Simulation summary

Within DFT (r2SCAN), Ba4AgPbP (I212121, orthorhombic) is found to have a formation energy of -0.73 eV atom⁻¹.